First-principles data

Within harmonic transition-state theory on optB88-vdW//rev-vdW-DF2, N2O(ads) → NO(ads) + N(ads) on Ru(0001) with 1.3 nm⁻² of preadsorbed 2,3-dimethylbutadiene (1.59 nm² cell, dmbd: 2,3-dimethylbutadiene) (remark: the same calculation in rev-vdW-DF2 missed its lab check on clean surfaces' barriers) is found to have a log10(k1/s⁻¹), forward step, T = 200 °C of 13.0, a log10(k1/s⁻¹), forward step, T = 300 °C of 13.1, a log10(k1/s⁻¹), forward step, T = 400 °C of 13.1, a log10 of the reverse rate constant in s⁻¹ at 300 °C, per site at unit coverages of -7.1 and a log10(sr) at 300 °C, with sr the reactive sticking coefficient without blocking by the layer of 0.0.
Within PBEsol, I atom adsorption on the (100) surface of copper (No. 225) (I adsorbed at the step and coordinated to 2 Cu in the edge row and 2 Cu in the terrace, on unreconstructed stepped (9 -1 1) with 11.4 Å terraces and steps parallel to [011], one I every 7.6 Å along the step) (remark: converged only to about 0.04 eV) is found to have a ΔΦ relative to the clean surface of -0.11 eV.
CH2CH2I* on Ir(111) at an EtCp precoverage of 1.9 nm⁻² (surface cell area 1.61 nm²) was studied in optB88-vdW//rev-vdW-DF2 (remark: the same calculation in rev-vdW-DF2 missed its lab check on clean surfaces), where its reaction energy to form it from the gases CH4, HI and H2 equals 0.62 eV.
Within rev-vdW-DF2, the reaction Co(iPr-amd)2* → Co(iPr-amd)* + iPr-amd* on Co/Si-terminated CoSi(100) precovered with 10.2 H per nm² (1.56 nm² cell, iPr-amd: N,N'-diisopropylacetamidinate) (remark: this method missed its lab check on clean surfaces' barriers; only an estimate, as no saddle converged) is found to have an ETS − E(gas-phase reactant) of -2.21 eV.
the reaction SiBr2Cl* → SiBrCl* + Br* on Sc/Si-terminated ScSi(010) (axes c < a < b) was studied in rev-vdW-DF2 (remark: not checked against measurements), where its reaction energy at infinite separation of the adsorbed species equals -1.29 eV.
Within r²SCAN+rVV10, a capacitor at V = 0 (film: wurtzite Al0.86Sc0.14N (0001), both electrodes: NbN (111) with N termination) (8 cation planes thick, ordered alloy with zigzag chains of the rarer cation, rock-salt NbN strained to fit the film, single domain, at the interface that the polarization points away from) (remark: not checked against measurements; an electrode reconstructed; an interface reacted; the film reconstructed here) is found to have an interfacial Al–Nb contact density (Al in the film, Nb in the electrode) of 9.9 per nm², a minimum distance between Al in the film and Nb in the electrode of 2.58 angstrom, an avg. contact length, film Al to electrode Nb of 3.05 angstrom, an interfacial Sc–Nb contact density (Sc in the film, Nb in the electrode) of 4.9 per nm², a minimum distance between Sc in the film and Nb in the electrode of 3.12 angstrom and an avg. contact length, film Sc to electrode Nb of 3.29 angstrom.
Within r²SCAN+rVV10, a Mn monomer on Ti(0001) (unreacted on the surface) (remark: this method missed its lab check; the slab's magnetism may be an artefact) is found to have an adatom binding energy Eb, free-atom reference (positive = bound) of 3.08 eV.
Within binary-encounter-Bethe (BEB) theory on G0W0 levels//ωB97X-D3(BJ), gaseous GaCp3 (name: tris(cyclopentadienyl)gallium) (remark: not checked against measurements) is found to have an electron-impact total ionization cross section (TICS) at 70 eV of 40.4 Å², an electron-impact total ionization cross section (TICS) at 100 eV of 39.0 Å², an electron-impact total ionization cross section (TICS) at 200 eV of 30.7 Å², an electron-impact total ionization cross section (TICS) at 500 eV of 18.1 Å² and an electron-impact total ionization cross section (TICS) at 1000 eV of 11.0 Å².
A Te–Pt defect pair (TeSi–PtSi) in diamond cubic silicon (N↑ − N↓ equivalent to 0 μB at q = +2 and 1 μB at q = +1) was studied in HSE06 (remark: from an extrapolated curve; such barriers missed their lab check, and real ones can be far lower), where its ΔEb for electron capture, q = +2 (classical, from potential energy curves along the configuration coordinate) equals 1.11 eV.
Within HSEsol, a F–B defect pair (FO–BSi) in zircon-type hafnium silicate (most favourable atomic arrangement for each defect charge) (remark: the pair may not be bound; not checked against measurements) is found to have a ΔV_rel (q = -2, EF = EV) of 0.2 Å^3, an Ω_rel for q = -2 with EF at the conduction-band minimum of -7.0 Å^3, a biaxial strain coefficient of the formation energy ((001) plane, tensile strain positive) in charge state -2, Fermi energy at the valence-band maximum of 65 meV/%, a rate of change of the formation energy with uniaxial-stress tensile strain along [100], q = -2, Fermi energy at the valence band edge, lowest value over orientations of 12 meV/% and a formation energy change per unit tensile strain under [100] uniaxial stress, highest value over orientations, q = -2, EF at the valence band maximum of 50 meV/%.
Al(CH3)3 adsorbed on Mo(110) precovered with 4.5 N(CH3)2 per nm² (1.12 nm² cell) was studied in r²SCAN+rVV10//rev-vdW-DF2 (remark: a rough estimate, and no saddle), where its energy barrier for the molecule to penetrate the adlayer, relative to the gas phase equals 0.51 eV.
the pre-reaction complex of the gas-phase protolysis Ru(OH)2F3 + H2O → Ru(OH)3F2 + HF (S = 1/2) was studied in PW6B95-D3(BJ)//ωB97X-D3(BJ) (remark: not checked against measurements), where its H(298 K) − ΣH(free reactants, 298 K) equals -48.0 kJ/mol.
O on the N site near the interface of SiO2 on Si3N4 (0.4 Å into the amorphous Si3N4 from interface 2, at a site bonded to 3 Si, Fermi level at the VBM of amorphous Si3N4, against O2 molecules and N2 molecules) was studied in HISS (remark: one site in one model; not checked against measurements), where its defect formation energy in charge state +1 equals -4.21 eV.
Within optB88-vdW//rev-vdW-DF2, the reaction 3 RhCl(PF3)2(g) + 11/4 Si2H6(g) → Rh3Si4(s) + 6 PF3(g) + 3/2 SiCl2(g) + 33/4 H2(g) (remark: this method missed its lab check, putting depositions too far uphill) is found to have a ZPE-uncorrected reaction energy (electronic energies only) of -5.95 eV, a reaction free energy at 200 °C with each gas at 1 bar of -12.33 eV, a reaction free energy at 300 °C with each gas at 1 bar of -13.50 eV and a reaction free energy at 400 °C with each gas at 1 bar of -14.67 eV.
C_O with added H near the a-Al2O3/a-InGa3Zn2O8 interface (1.0 angstroms inside the InGa3Zn2O8 (amorphous) from interface 1) was studied in HSE06 (remark: one site in one model; includes a wider rearrangement of the stack; an unsure charge correction; the passivant doesn't stay bonded at the defect; its depth differs with its charge; not checked against measurements), where its Eb(H) at constant q = +6 (vs. free H atom, Eb > 0 means bound) equals 1.09 eV, its H binding energy with EF at the valence band edge of a-InGa3Zn2O8 (free-atom reference, positive = bound) equals 5.70 eV, its binding energy of H relative to a free H atom (positive if bound), Fermi level at midgap of amorphous InGa3Zn2O8 equals 4.27 eV and its binding energy with respect to atomic H (positive = exothermic binding) at EF = EC of amorphous InGa3Zn2O8 equals 2.84 eV.
Se-doped In2O3 (Ia-3, 6.25% of In sites substituted, 1.9×10²¹ cm⁻³) (r2SCAN cell dimensions of the dopant-free crystal, periodic neutral dopants on 6-coordinate sites with O ligands, local point group 1, spin-orbit effects excluded) was studied in TASK on r²SCAN geometries (remark: not checked against measurements; another form is close in energy, and other methods may prefer it), where its shift caused by doping in the lowest of the levels split from the top of the valence band equals -0.236 eV, its spectral weight (SW) of the lowest of the levels split from the top of the valence band equals 13 %, its energy shift upon doping of the second-lowest component of the split valence band maximum equals 0.025 eV, its spectral weight of the second-lowest sublevel of the split valence band edge equals 43 %, its doping-induced energy shift of the 3rd-lowest sublevel of the split valence band edge equals 0.066 eV and its share of spectral weight in the third-lowest sublevel of the split VBM equals 8 %.
Within HISS, an O vacancy with added F near the interface of Si4O5N2 on Si(001) (4.7 Å into the amorphous Si4O5N2 from interface 1) (remark: one site in one model; shallow levels aren't counted; its depth differs with its charge) is found to have a charge state of lowest formation energy with EF at the silicon valence band edge of 1 e and a stable charge state with the Fermi level at the conduction band minimum of Si of 0.00 e.
Within RPBE//rev-vdW-DF2, the reaction CH3CH2OH* → CH2CH2OH* + H* on Rh(111) precovered with 1.9 (Cp) per nm² (1.57 nm² cell) (remark: it binds differently on the clean surface; the clean surface's cell may differ in width) is found to have a ΔEa,app (covered − clean), with gas-phase reference states of 0.33 eV.
the gas-phase dissociative ionization e⁻ + GeH(NMe2)2 → GeH(NMe2) + NMe2⁺ (rearranged) + 2 e⁻ was studied in CCSD(T)//ωB97X-D3(BJ) (remark: not checked against measurements), where its thermochemical onset at 0 K equals 7.02 eV.
Within rev-vdW-DF2, CCCHC(CF)O* → CCCHC(C)O* + F*, Al/Cu-terminated θ-CuAl2(101) (remark: this method missed its lab check; the surface itself rearranges) is found to have an activation energy (Ea) relative to the adsorbed reactant state of 0.69 eV.
the reaction Ni(CH3C(CH2)CH3)Cl* → NiCl* + CH3C(CH2)CH3* on Al-terminated NiAl(100) was studied in RPBE//rev-vdW-DF2 (remark: a bond is so stretched that an adsorbate may be little more than its pieces; the barrier may be too low, as DFT didn't follow the whole path), where its activation energy (Ea) relative to the adsorbed reactant state equals 0.64 eV.
Within r2SCAN, substitution of Si by Sb at the coincidence interface formed by the Si-terminated (111) surface of CoSi2 and the (0001) surface of Ti (one impurity atom per 0.86 nm², near-coincidence match of 7:12 surface cells, in-plane rotation 10.9°, misfit accommodated by straining the titanium -2.2% and -2.2%) (remark: not checked against measurements; an idealized interface, with no sites tried inside the Ti; the partner has distorted; the fracture surfaces are metastable; the host has moments that may be an artifact; the interface was relaxed in a higher electronic state; the conductor would break within itself first) is found to have a bulk-to-free-surface segregation energy of a substitutional solute, bulk CoSi2 to CoSi2 fracture surface (negative ⇒ segregation favoured) of -2.37 eV.
Mg substituting for Sc (MgSc) in cubic scandia (No. 206) (Sc site type: 6 × O at mean 2.12 Å, spin polarization 2 μB at q = +1 and 1 μB at q = 0) was studied in DD-r²SCAN (remark: the same atoms are lower as another defect; such values missed their lab check), where its effective phonon energy ħΩ in charge state +1, along the +1/0 configuration coordinate equals 43 meV, its Franck–Condon shift dFC in charge state 0, from the geometry of charge state +1 equals 1.49 eV, its Huang–Rhys factor S for relaxation in charge state 0 from the geometry of charge state +1 equals 28, its effective phonon energy ħΩ in charge state 0, along the +1/0 configuration coordinate equals 49 meV and its free-to-bound emission linewidth at 0 K (electron capture in charge state +1) equals 0.66 eV.
Within r²SCAN ΔSCF on r²SCAN+rVV10 geometries, a surface Si atom (bonded to 3 Co and Si, and to Cl and Mo of the adsorbate; 0.1 Å above the adsorbate-free surface's top heavy atom) beside reacted MoOCl4 (split into Cl2MoO (on Co and Si), Cl (on Si) and Cl (on Co and Si)) on bare CoSi2(111), ending in a Si-Co-Si trilayer (coverage 0.91 per nm²) (remark: its lab check passed, but had no case like this; other products may be lower) is found to have a Si 2p3/2 binding energy (referenced to the Fermi level, calibrated to one measured line) of 99.76 eV, a XPS chemical shift of Si 2p3/2 from the substrate component of 0.37 eV, an initial-state contribution to the substrate-referenced silicon 2p3/2 binding-energy shift of 0.34 eV and a core-hole screening contribution to the Si 2p3/2 BE shift relative to the substrate signal of 0.03 eV.
Within r²SCAN+rVV10, one H2 molecule in a-GeO2 (lowest-energy interstitial site of one cell, centre 2.72 Å from the nearest pristine host atom, shortest contact with the host H···O 2.52 Å, static configuration) (remark: a learned potential made the glass) is found to have a total Bader charge of the molecule of 0.01 e, a bond length r of the molecule of 0.750 angstrom, a maximum displacement magnitude among the glass matrix atoms of 0.08 angstrom and a host strain energy of 0.01 eV.
Within DD-PBE0 on HSE06 geometries, Os substituting for Zn (OsZn) in wurtzite zinc oxide (No. 186) (charge +3, spin 1/2, about Cs symmetry, nucleus: Os with 5 O at 1.79 to 2.07 Å, part of the defect and with the most spin) is found to have a Voronoi spin population of the atom of 0.694 electrons.
Within DD-PBE0 on HSE06 geometries, Os substituting for Si (OsSi) in 4H-silicon carbide (No. 186) (4H polytype, charge -1, spin 1/2, on the hexagonal site of Si, about Cs symmetry, nucleus: C with 4 Si at 1.88 to 1.90 Å, 4.77 Å from the atom with the most spin, mean of 2 alike) is found to have a carbon-13 contact hyperfine coupling of 26.5 MHz, an anisotropic ¹³C HFC A_aniso (A∥ = A_iso + 2A_aniso) of 1.28 MHz and a Voronoi spin population of the atom of 0.017 electrons.
Within PBEsol, the band of the scissor of SiH2 bonded to Cl and O (one mode per cell) at the reacting site after the step O-SiMe3* + SiH2Cl2 → O-SiH2Cl* + SiMe3Cl (earlier: SiMe3(NMe2) binds at O-H and loses NMe2 as HNMe2) on (101) surface of α-cristobalite SiO2 with 4.9 Q³ silanols/nm² (cell area 1.6 nm²) (remark: such values missed their lab check in r2SCAN+rVV10; the product may have lower forms) is found to have an ω_harm of 928 cm^-1.
Within DD-r²SCAN, Bi substituting for Sn (BiSn) in rutile tin dioxide (No. 136) (most favourable atomic arrangement for each defect charge) (remark: the supercell may bias an open shell's anisotropy; not checked against measurements) is found to have a P_min (q = 0), lowest principal value of the elastic dipole tensor Pij (P > 0 for expansion) of 10.4 eV, a middle principal value of the elastic dipole tensor Pij at q = 0 (positive = expands the crystal) of 12.6 eV and a largest principal value of the elastic dipole tensor in charge state 0 (positive for lattice expansion) of 16.0 eV.
An N atom (bonded to 2 H and C, and to Hf of the surface; donating an H bond to O) of intact adsorbed aniline on fluorinated m-HfO2(001) with 7.6 bridging F/nm² (surface coverage 0.95 nm⁻²) was studied in r²SCAN on r²SCAN+rVV10 geometries (remark: one of several forms of this termination; the surface is metastable, as it has a lower form), where its Bader effective charge of nitrogen in the ground state equals -1.31 e, its atoms-in-molecules (AIM) charge on N with the core vacancy present and its charge counted equals -1.28 e and its Bader electron gain ΔN of the adsorbate in response to core ionization (overestimates the transferred charge) equals 0.15.
The etch step (*Ge)2(*SiH)Ge• + SF4(g) → (*Ge)2(*SiH)GeF + SF3(g) (the dangling bond taking F from SF4) on Si0.5Ge0.5(100)(2×1) with two H per dimer (one on each atom) (1.22 nm² surface cell) was studied in transition-state theory on HSE06-D3(BJ)//r²SCAN+rVV10 (remark: this method missed its lab check on barriers; one random arrangement of the alloy; semilocal DFT tends to lower or remove radicals' barriers), where its log₁₀[r(1 Torr, 25 °C)/s⁻¹] for reaction from the gas phase (r per free site) equals -2.7, its log₁₀[r(1 Torr, 250 °C)/s⁻¹] for reaction from the gas phase (r per free site) equals -0.7, its log₁₀[r(1 Torr, 600 °C)/s⁻¹] for reaction from the gas phase (r per free site) equals 0.5, its log₁₀ of the surface reaction rate constant k (s⁻¹) from the adsorbed state at 25 °C equals 3.0, its log₁₀ of the surface reaction rate constant k (s⁻¹) from the adsorbed state at 250 °C equals 7.3 and its log₁₀ of the surface reaction rate constant k (s⁻¹) from the adsorbed state at 600 °C equals 9.6.
Within r²SCAN with half a core hole, an O atom (neighbours Ga at 1.85 Å (which has 4 O), Zn at 2.04 Å (5 O), In at 2.10 Å (5 O)) in amorphous multicomponent oxide with In, Ga and Zn cations in a mole ratio of 2:3:1 (no defects, quench no. 2, restructured to lower energy, spectral broadening 1 eV, energy calibration based on the experimental peak position of ZnO) (remark: such values missed their lab check; a learned potential made the glass) is found to have a photon energy at which the O K-edge absorption cross section first reaches 0.25 Mb of 531.22 eV, a centroid energy of the O K-edge absorption spectrum between 528 and 548 eV of 538.65 eV, a 1st peak energy in O K-XANES (of 3 peaks) of 534.8 eV, an O K-edge NEXAFS peak energy (2nd peak out of 3) of 538.1 eV and an O K-edge photoabsorption peak location (no. 3 of 3) of 544.4 eV.